Simulation summary

Calculations on Au4 Li1 Y1 (R3m) with WC (remark: doubtful: it includes the strain energy of another functional's geometry) yield a ΔE$_{f}$ of -0.62 eV atom⁻¹. With r²SCAN, we obtain for Cd1 Hg1 Mg2 Se4 (Pm) (+1% biaxial strain in the (100) plane) (remark: without LO-TO splitting) a highest-frequency Γ mode without LO–TO splitting of 291 cm⁻¹. Calculations on In2AlNSb2 (P3m1) with LDA yield a ΔE$_{f}$ of 0.02 eV atom⁻¹. Calculations on Co1 Fe3 Ni2 (C2/m) with PBEsol (remark: doubtful: the cell and its end members may not have kept one structure) yield a formation energy referenced to the P4/mmm phases of NiFe and CoFe of 31.18 meV/atom.